Computed values

Task: estimate the r²SCAN+rVV10 result for CuC5N2H5I (#2).
Answer: n(Cu 3d) per atom summed over filled states 9.8, copper 3d band centre (filled states only, valence band top at zero) -1.30 eV, n(C 2p) per atom summed over filled states 2.5, carbon 2p band centre (filled states only, valence band top at zero) -6.46 eV, n(N 2p) per atom summed over filled states 3.4 and nitrogen 2p band centre (filled states only, valence band top at zero) -5.36 eV

Task: estimate the r²SCAN result for ErIr2Si2 (I4/mmm).
Answer: n(Er 5d) per atom summed over filled states 2.2, barycentre of the filled part of the Er 5d band referenced to the Fermi energy -3.40 eV, n(Ir 5d) per atom summed over filled states 8.1, barycentre of the filled part of the Ir 5d band referenced to the Fermi energy -3.91 eV, n(Si 3p) per atom summed over filled states 2.9 and barycentre of the filled part of the Si 3p band referenced to the Fermi energy -4.79 eV

Task: estimate the r²SCAN result for Sc4MgRh2Zn (R-3m).
Answer: n(Sc 3d) per atom summed over filled states 1.9, barycentre of the filled part of the Sc 3d band referenced to the Fermi energy -1.86 eV, n(Rh 4d) per atom summed over filled states 8.4, barycentre of the filled part of the Rh 4d band referenced to the Fermi energy -2.62 eV, n(Zn 3d) per atom summed over filled states 9.9 and barycentre of the filled part of the Zn 3d band referenced to the Fermi energy -7.41 eV

Q: What does r²SCAN+U give for orthorhombic CrEuO3?
A: The n(Eu 5d) per atom summed over filled states is 1.1, the barycentre of the filled part of the Eu 5d band referenced to the Fermi energy is -3.82 eV, the n(Eu 4f) per atom summed over filled states is 6.3, the barycentre of the filled part of the Eu 4f band referenced to the Fermi energy is -1.18 eV, the n(Cr 3d) per atom summed over filled states is 4.1 and the barycentre of the filled part of the Cr 3d band referenced to the Fermi energy is -2.53 eV.

Task: estimate the r²SCAN result for Ni4Sn2Y3 (#12).
Answer: n(Sn 5p) per atom summed over filled states 3.2 and barycentre of the filled part of the Sn 5p band referenced to the Fermi energy -3.18 eV

Q: What does r²SCAN give for O9P2Sn2 (#62)?
A: The n(Sn 5s) per atom summed over filled states is 0.6, the tin 5s band centre (filled states only, valence band top at zero) is -7.70 eV, the n(Sn 5p) per atom summed over filled states is 0.9, the tin 5p band centre (filled states only, valence band top at zero) is -5.14 eV, the n(P 3p) per atom summed over filled states is 1.0 and the phosphorus 3p band centre (filled states only, valence band top at zero) is -5.08 eV.

Task: estimate the r²SCAN result for CY6Zn23 (#225).
Answer: n(Y 4d) per atom summed over filled states 2.7, n(Zn 3d) per atom summed over filled states 10, barycentre of the filled part of the Zn 3d band referenced to the Fermi energy -7.61 eV, n(C 2p) per atom summed over filled states 3.4 and barycentre of the filled part of the C 2p band referenced to the Fermi energy -1.97 eV

Task: estimate the r²SCAN result for C4Nb3Zr (#166).
Answer: n(Zr 4d) per atom summed over filled states 2.8, n(Nb 4d) per atom summed over filled states 3.8, n(C 2p) per atom summed over filled states 3.3 and barycentre of the filled part of the C 2p band referenced to the Fermi energy -4.12 eV